- α-cristobalite SiO2(101) with a single-silanol surface concentration of 4.9 × 10¹⁴ cm⁻², reaction B-O-H* + ZnEt2 → B-O-ZnEt* + C2H6 (next cycle's ligand exchange; following O-H* + BCl3 → O-BCl2* + HCl and then O-BCl2* + H2O → O-BCl(OH)* + HCl and then O-BCl(OH)* + H2O → O-B(OH)2* + HCl; the grafted B is bonded to one O of the surface), cell area 1.63 nm²: r2SCAN+rVV10 highest occupied level of the slab (after the step, with any gaseous product gone, relative to vacuum) -6.63 eV, lowest unoccupied level of the slab (after the step, with any gaseous product gone, relative to vacuum) -1.58 eV, change in the cell's outward dipole (after the step, with any gaseous product gone, from the surface before the step) -0.14 e Å